compound	system	functional	remark	result
a-Al2O3 slab with 7.2 surface OH per nm²	reaction C3H9OSi* + H* → C3H10OSi at a full inhibitor layer of hexamethyldisilazane (bound by SiMe3(NHSiMe3) + H* → SiC3H9* + SiC3H11N; 2.7 per nm²), supercell area of 1.11 nm²	transition-state theory on optB88-vdW//r²SCAN+rVV10	r2SCAN+rVV10 missed its lab check on layers' densities and losses; one patch of a glass that a learned potential made; the slab has a lower form	log10 of the net rate per site in s⁻¹ at 150 °C, ignoring competing reactions 3.3; log10 of the net rate per site in s⁻¹ at 250 °C, ignoring competing reactions 6.3; log10 of the net rate per site in s⁻¹ at 350 °C, ignoring competing reactions 8.3; log10 of the net rate per site in s⁻¹ at 450 °C, ignoring competing reactions 9.7
sublimation Cu4(C3F5O2)4(s) → Cu4(C3F5O2)4(g) (C3F5O2 has SMILES O=C([O-])C(F)(F)C(F)(F)F)	molecular crystal, P-1, Z = 2 (primitive cell), ordered model of the disordered structure	PBE0-D4//rev-vdW-DF2	the same calculation in rev-vdW-DF2 missed its lab check on differences between like compounds; the crystal's bond lengths may be wrong, to judge by measurements	static sublimation energy without vibrational contributions 151.3 kJ mol⁻¹; enthalpy of sublimation at 298 K 147.6 kJ mol⁻¹; dispersion component (D4) of the static energy of sublimation 174.7 kJ mol⁻¹
elementary step Al(CH3CH(CH2)CH3)3* + CuI* → Al(CH3CH(CH2)CH3)3I* + Cu* on the Al termination of θ-CuAl2(001)	-	harmonic transition-state theory on optB88-vdW//rev-vdW-DF2	the same calculation in rev-vdW-DF2 missed its lab check on barriers; the surface itself rearranges; only an estimate, as no saddle converged; further bonds break past the saddle	log10 of the reverse rate coefficient in s⁻¹ per surface site at 300 °C, for unit coverages of the reacting species 0.2
amorphous In-Ga-Zn oxide (In:Ga:Zn = 1:3:2)	O atom (bonded to 1 In, 1 Ga and 1 Zn; 3.08 Å from the defect) at an O vacancy holding two H (charge +2; as one H on metal and a hydroxyl; the missing O was bonded to 2 Ga and 1 Zn; nearest metals Ga at 1.9 Å, Ga at 2.0 Å, Zn at 2.9 Å, Ga at 3.3 Å and Ga at 3.3 Å)	LAK on r²SCAN geometries	such values missed their lab check; a learned potential made the glass	nuclear quadrupole coupling constant C_Q of ¹⁷O 4.72 MHz